First-principles data

Calculations on C on O's site next to C on O's site in monoclinic HfO2 [P21/c] (charge +1, spin 1/2, on the O site with 3 Hf at a mean 2.08 Å and the O site with 3 Hf at a mean 2.08 Å, about C1 symmetry, nucleus: O with 4 Hf at 2.15 to 2.26 Å, 2.98 Å from the atom with the most spin) with PBEsol on HSE06 geometries yield an isotropic ¹⁷O hyperfine constant A_iso of -3.76 MHz, an anisotropic ¹⁷O hyperfine coupling constant b (A∥ = a + 2b) of -3.24 MHz, a ¹⁷O NQCC of 0.47 MHz and a spin-up minus spin-down electron count in the atom's Voronoi cell of 0.026 electrons.
With r2SCAN+rVV10, we obtain for the reaction C2H4(g) → C2H4* (addition to dangling bonds; one C atom bonds to the bare site) at a bare Si atom on otherwise H-covered 4H-SiC(11-20) (a neighbouring C bears H, 1.07 nm² cell) a length of the newly formed C-Si bond in the product of 1.93 Å.